Simulation summary

monoclinic HfO2 (P21/c), Se incorporated on the O sublattice (Se_{O}), O site with 4 Hf ligands, mean bond length 2.20 Å, net spin moment 0 μB when the charge is +6 and 1 μB when it is +5, metastable geometry at charge +6
functional: DD-r2SCAN
remark: it has rearranged away from the named sites; a lower electronic state was found; one charge is never the lowest (negative U); an unsure charge correction; such values missed their lab check
relaxation energy in charge state +6, from the equilibrium geometry of charge state +5: 1.90 eV
relaxation energy in charge state +5, from the equilibrium geometry of charge state +6: 3.28 eV